DFT results

Crystal & Symmetry & Case & Theory & Remark & Result & lab value \\
\hline
TiPd$_7$ intermetallic & Fm$\bar{3}$m & - & r2SCAN+SOC & - & E$_{form}$ -0.33 eV per atom & - \\
HfPtS$_2$Se$_2$ & P$\bar{3}$m1 & - & BEEF-vdW & - & E$_{form}$ -0.99 eV per atom & - \\
Ti$_6$Mn$_3$Al$_2$Tl intermetallic & Cmmm & - & PET-OMat-S (machine-learned potential) & - & cell volume per atom 15.3 A^3/atom & - \\
Co6SiGe2 & P-62m & - & HSE06 hybrid DFT & doubtful: the run may have ended in a false, metastable or unconverged electronic or spin state & lowest ω$_{opt}$(Γ) (< 0 if imaginary) -377.5 1/cm & - \\
Ni$_3$SeO$_5$ & R3 & - & r2SCAN+rVV10 & doubtful: the cell and its end members may not have kept one structure & mixing enthalpy with respect to P$\bar{3}$m1 NiO$_2$ and P$\bar{3}$m1 NiSe$_2$ 168.1 meV per atom & - \\
digallium pentatelluride (Ga$_2$Te$_5$) & I4/m & +0.75% uniaxial deformation along [100] & HSE12 & without LO-TO splitting & maximum zone-center phonon frequency (no LO-TO splitting) 240 1/cm & - \\
MgS & P63mc & at 10 GPa & DFT (PBEsol) & - & static relative permittivity 6.0 & MgS (rock salt, Fm-3m) at ambient pressure: static permittivity 11 \\
Y$_2$BiO$_2$ (yttrium bismuth oxide) & I4/mmm & ε$_{biax}$ = -2.4% in the (100) plane & HSE06 hybrid DFT & - & cell volume per atom 19.5 A^3/atom & - \\